crystal	symmetry	case	method	remark	result	measured
ZrV2H4	I4_1/a, tetragonal	-	PET-OMat-S (machine-learned potential)	-	elastic stiffness coefficient c44 62.33 GPa; ω_max(Γ) of the simulation cell 1419 cm⁻¹; Poisson's ratio (Hill) 0.328; polycrystalline longitudinal sound velocity 6.642 km s⁻¹; v_t (polycrystal) 3.360 km s⁻¹; θ_D from the mean sound velocity 552.1 K	-
Ge3Si3N8	Imm2	S substituting for N (site 4 of 4), 1 in 16	PBE	-	energy of substitution 3.49 eV	-
VMoN2	P-6m2, hexagonal	(11-20)-oriented surface, 4.2 Å slab	PET-MAD-S 1.6 (machine-learned potential)	-	E_surf 2.83 J m-2	-
Ge3STe2	Cm, monoclinic	(010)-oriented surface, 4.0 Å slab	PBEsol	-	calculated band gap E_g 0.68 eV	-
FeSi-type RuGe	-	Si_Ge, substituted fraction x = 1/16	PBEsol	doubtful: the k-points may have missed a band edge, or a crossing of bands	calculated HOMO-LUMO gap 0.171 eV	-
ordered Al0.5Ga0.5N	R-3m, rhombohedral	-	r²SCAN+D3(BJ)	doubtful	electron effective mass 0.34 m0	-
ordered Hg0.5Zn0.5Se	P3m1, trigonal	(11-20)-oriented surface, 4.1 Å slab	PBEsol	-	conduction band minimum below the vacuum level 3.82 eV	-
Hf3CN2	P2/m	S substituting for N (site 2 of 3), 1 in 8	rSCAN	-	density of states N(E) averaged over approximately E_F ± 0.4 eV 0.257 states/eV per atom	-
MgZnSi2O6	R3	-	MACE-MPA-0 (machine-learned potential)	-	elastic stiffness coefficient c44 55.94 GPa; ω_max(Γ) of the simulation cell 749.5 cm⁻¹; Poisson's ratio (Hill) 0.285; polycrystalline longitudinal sound velocity 8.253 km s⁻¹; v_t (polycrystal) 4.524 km s⁻¹; θ_D from the mean sound velocity 717.1 K	-
In2SeS	P21/m	sheet, 2 layers	PBE+D3(BJ)	-	cleavage energy E_cl 0.52 J m-2	-
LuYIr6BC3	P-6m2	-	RPBE	-	density of states N(E) averaged over approximately E_F ± 0.4 eV 0.392 states/eV per atom	-
wurtzite ZnSe	P6_3mc, hexagonal	-	PBEsol	-	lattice parameter a 3.980 angstrom; c-axis lattice parameter 6.540 angstrom; D_calc 5.345 g/cm3; average nearest-neighbour interatomic distance 2.441 angstrom; average distance from Se to its 4 nearest neighbors 2.442 angstrom	a = 3.98, c = 6.53 Å (wurtzite), density 5.26 g/cm³ (wurtzite, 300 K)